DFT results

Task: estimate the r²SCAN+rVV10 result for YPS4 (yttrium thiophosphate) in P-1, triclinic.
Answer: rms displacement along one axis at 0 K (Y) 0.045 Å, rms displacement along one axis at 0 K (P) 0.049 Å and rms displacement along one axis at 0 K (S) 0.056 Å

Q: What does r²SCAN+SOC give for holes in GaF2 in C2/c, monoclinic?
A: The Seebeck coefficient at 300 K (doping 1e+18 per cm³) is 611 μV/K, the Seebeck coefficient at 300 K (doping 1e+19 per cm³) is 414 μV/K, the Seebeck coefficient at 300 K (doping 1e+20 per cm³) is 223 μV/K and the Seebeck coefficient at 300 K (doping 1e+21 per cm³) is 64 μV/K.

Task: estimate the DFT (r2SCAN) result for Nb2F5 in Im-3m, cubic.
Answer: mean phonon frequency (Nb) 254 cm-1 and mean phonon frequency (F) 315 cm-1

Q: What does r²SCAN+rVV10 give for AlLiP2S6 in C2/c, monoclinic (for T = 600 K)?
A: The median free path (heat carriers) is 15 nm, the median speed (heat carriers) is 2.9 km/s and the median lifetime (heat carriers) is 4.3 ps.

Task: estimate the r²SCAN+U result for GaVO3 in Cmcm (at 600 K).
Answer: lattice thermal conductivity (a) 13 W/(m K), lattice thermal conductivity (b) 5.9 W/(m K) and lattice thermal conductivity (c) 8.3 W/(m K)

Q: What does r²SCAN+U give for PdCr2O6 in Pnnm (at 600 K)?
A: The frequency below which heat is carried in 100 nm grains (50%) is 120 cm-1 and the frequency below which heat is carried in 100 nm grains (90%) is 281 cm-1.

Q: What does r²SCAN+U give for Ni2V2O7 (nickel(II) pyrovanadate) in P21/c, monoclinic?
A: The energy above hull is 0.0 meV/atom and the density is 4.40 g/cm³.

Task: estimate the PBEsol+SOC result for Ti3ZrSb2P2 in P3m1, trigonal.
Answer: resistivity rise at 300 K 0.40 % per K, resistivity at 77 K 3.7 μΩ cm, resistivity of 8nm wire along best of three axes at 300 K 69 μΩ cm, current weighted mean free path at 300 K 12 nm, Drude lifetime at 300 K 32 fs and electronic thermal conductivity by Wiedemann Franz at 300 K 20 W/(m K)

Q: What does DFT (r2SCAN) give for bcc elemental iron in Im-3m, cubic (for T = 300 K)?
A: The frequency below which heat is carried (50%) is 182 cm-1 and the frequency below which heat is carried (90%) is 248 cm-1.

Task: estimate the DFT (r2SCAN) result for wurtzite AlN in P63mc.
Answer: mean phonon frequency (Al) 437 cm-1 and mean phonon frequency (N) 627 cm-1

Q: What does DFT (r2SCAN) give for MoMg3N4 in Pmn21, orthorhombic (for T = 300 K)?
A: The frequency below which heat is carried (50%) is 89 cm-1 and the frequency below which heat is carried (90%) is 215 cm-1.

Task: estimate the DFT (r2SCAN) result for Sr3Mg2Cu2As4 in P-3m1.
Answer: strongest infrared line 271 cm-1, strongest infrared line's intensity 852 km/mol, total infrared intensity 2691 km/mol and highest polar longitudinal frequency 302 cm-1

Task: estimate the DFT (r2SCAN) result for BiMgO3 in R3.
Answer: non-polar reference's energy above the crystal 67.4 meV/atom

Q: What does r²SCAN+SOC give for holes in PtGeS in Pca21 (remark: The undoped crystal's own electrons and holes change the coefficient by 10 μV/K or more up to 10¹⁸ per cm³ at 900 K, and the second set's often at heavier doping and lower temperature too. Those values hang on the gap, and on giving electrons and holes the same relaxation time. r2SCAN usually makes a gap too narrow. HSE06 gives these bands a gap of 1.39 eV)?
A: The Seebeck coefficient at 300 K (doping 1e+18 per cm³) is 549 μV/K, the Seebeck coefficient at 300 K (doping 1e+19 per cm³) is 356 μV/K, the Seebeck coefficient at 300 K (doping 1e+20 per cm³) is 189 μV/K and the Seebeck coefficient at 300 K (doping 1e+21 per cm³) is 66 μV/K.

Q: What does DFT (r2SCAN) give for CuEr3GeS7 in P63, hexagonal?
A: The highest polar longitudinal frequency is 433 cm-1.

Task: estimate the r²SCAN+rVV10 result for BiBa3O3Cl3 in Pnma, orthorhombic (for T = 300 K).
Answer: median speed (heat carriers along the worst direction) 0.97 km/s and median lifetime (heat carriers along the worst direction) 12 ps

Q: What does DFT (r2SCAN) give for FePt3O8 in P63mc (at 300 K)?
A: The median speed (heat carriers along the worst direction) is 1.7 km/s and the median lifetime (heat carriers along the worst direction) is 70 ps.

Q: What does DFT (r2SCAN) give for CaZn3O4 in Cm?
A: The powder d is 4.23 pm/V, the largest d with pump and harmonic polarised alike is 8.25 pm/V and the Miller ratio is 0.155 pm/V.

Q: What does DFT (r2SCAN) give for Nb3B2 in P4/mbm, tetragonal (for T = 600 K) (remark: metallic, and in good metals electrons carry most of the heat; by r2SCAN, their part is 83 W/(m K) at 300 K; the lattice part leaves out scattering by electrons, so may be too high)?
A: The lattice thermal conductivity (a) is 58 W/(m K), the lattice thermal conductivity (b) is 58 W/(m K) and the lattice thermal conductivity (c) is 68 W/(m K).

Task: estimate the r²SCAN+SOC result for GaZnAgSe3 in Cm, monoclinic (remark: The undoped crystal's own electrons and holes change the coefficient by 10 μV/K or more up to 10¹⁸ per cm³ at 600 K and up to 10¹⁹ at 900 K, and the second set's often at heavier doping and lower temperature too. Those values, of which some even have their sign reversed, hang on the gap, and on giving electrons and holes the same relaxation time. r2SCAN usually makes a gap too narrow. HSE06 gives these bands a gap of 1.14 eV).
Answer: undoped conductivity over relaxation time (best conducting, 600 K) 0.029 ×10¹⁸ per Ω m s, undoped conductivity over relaxation time (best conducting, 900 K) 0.31 ×10¹⁸ per Ω m s, undoped conductivity over relaxation time (second, 600 K) 0.018 ×10¹⁸ per Ω m s, undoped conductivity over relaxation time (second, 900 K) 0.19 ×10¹⁸ per Ω m s, undoped conductivity over relaxation time (third, 600 K) 0.016 ×10¹⁸ per Ω m s and undoped conductivity over relaxation time (third, 900 K) 0.16 ×10¹⁸ per Ω m s

Q: What does DFT (r2SCAN) give for Cs2Mo3O12Se in P63, hexagonal (for T = 300 K)?
A: The cubic forces at classical thermal displacements percent of harmonic is 15, the four phonon percent of heat carrying phonons scattering is 11 and the tunnelling percent of conductivity is 27.

Q: What does HSE06+SOC give for electrons in Sb2Se3 in Fdd2?
A: The highest power factor over relaxation time (300 K) is 9.6 ×10¹⁰ W/(m K² s), the highest power factor over relaxation time (600 K) is 33 ×10¹⁰ W/(m K² s) and the highest power factor over relaxation time (900 K) is 59 ×10¹⁰ W/(m K² s).

Q: What does r²SCAN+rVV10 and r²SCAN give for NbOI3 (niobium(V) oxytriiodide) in C2, monoclinic?
A: The strongest infrared line is 576 cm-1, the strongest infrared line's intensity is 3700 km/mol, the total infrared intensity is 4481 km/mol and the highest polar longitudinal frequency is 727 cm-1.

Task: estimate the r²SCAN+rVV10 result for 1T-zirconium(IV) selenide in P-3m1, trigonal (for T = 300 K).
Answer: median speed (heat carriers along the worst direction) 1.6 km/s and median lifetime (heat carriers along the worst direction) 46 ps

Q: What does DFT (r2SCAN) give for Ca(HSeO3)2·H2O in P-1, triclinic?
A: The mean on site force constant (Ca) is 116 N/m, the mean on site force constant (H) is 224 N/m, the mean on site force constant (Se) is 563 N/m and the mean on site force constant (O) is 313 N/m.

Task: estimate the r²SCAN+rVV10 result for GaIn7P8 in F-43m, cubic.
Answer: highest phonon frequency 357 cm-1, highest longitudinal phonon frequency at gamma 350 cm-1, mean phonon frequency 212 cm-1, Debye temperature of the mean phonon frequency 407 K, widest phonon gap 107 cm-1 and zero point energy 39.4 meV/atom

Task: estimate the r²SCAN+SOC result for holes in RbAsF6 (rubidium hexafluoroarsenate(V)) in R-3, rhombohedral (remark: The holes are so heavy that they may hop rather than move in bands, which the calculation assumes).
Answer: Seebeck coefficient at 900 K (doping 1e+18 per cm³) 938 μV/K, Seebeck coefficient at 900 K (doping 1e+19 per cm³) 740 μV/K, Seebeck coefficient at 900 K (doping 1e+20 per cm³) 541 μV/K and Seebeck coefficient at 900 K (doping 1e+21 per cm³) 342 μV/K

Task: estimate the r²SCAN+SOC result for Ba3SiO in Imma, orthorhombic (remark: The undoped crystal's own electrons and holes change the coefficient by 10 μV/K or more up to 10¹⁸ per cm³ at 300 K, up to 10¹⁹ at 600 K and up to 10²⁰ at 900 K, and the second set's often at heavier doping and lower temperature too. Those values hang on the gap, and on giving electrons and holes the same relaxation time. r2SCAN usually makes a gap too narrow. HSE06 gives these bands a gap of 0.34 eV).
Answer: undoped carriers of each sign (300 K) 1.2e+17 per cm³, undoped carriers of each sign (600 K) 3.9e+18 per cm³ and undoped carriers of each sign (900 K) 1.9e+19 per cm³

Task: estimate the DFT (r2SCAN) result for Rh3V in Pm-3m, cubic.
Answer: rms displacement along one axis at 298 K (V) 0.069 Å and rms displacement along one axis at 298 K (Rh) 0.058 Å

Q: What does HSE06+SOC give for holes in Hg2GeSe4 in I-4, tetragonal?
A: The Seebeck coefficient at 300 K (doping 1e+18 per cm³) is 451 μV/K, the Seebeck coefficient at 300 K (doping 1e+19 per cm³) is 270 μV/K, the Seebeck coefficient at 300 K (doping 1e+20 per cm³) is 131 μV/K and the Seebeck coefficient at 300 K (doping 1e+21 per cm³) is 57 μV/K.

Task: estimate the r²SCAN+rVV10 result for CdHgTe2 in P3m1, trigonal.
Answer: rms displacement along one axis at 298 K (Hg) 0.203 Å, rms displacement along one axis at 298 K (Cd) 0.164 Å and rms displacement along one axis at 298 K (Te) 0.146 Å

Task: estimate the DFT (r2SCAN) result for PdYF6 in P-1, triclinic.
Answer: isochoric specific heat at 298 K 0.554 J/(g K)